DFT results

Within BLYP, the V_In[0] defect (site 6 of 8) in In8P4As3Sb (space group Cm, monoclinic) (32-atom host supercell, chemical potentials taken from the elemental phases) (remark: doubtful: it includes the strain energy of another functional's geometry) is found to have a formation energy of 2.44 eV.